crystal, system, theory, remark, intensity-weighted harmonic frequency ΣI_iω_i/ΣI_i [cm⁻¹]
"SiO2(101) (α-cristobalite, 4.9 single silanols/nm²)", "band of the antisymmetric deformation of CH3 bonded to N (12 modes per cell) at the reacting site after the step O-H* + Mo(NMe2)4 → O-Mo(NMe2)3* + HNMe2, 1.6 nm² cell", rev-vdW-DF2, such values missed their lab check in r2SCAN+rVV10; the product may have lower forms, 1431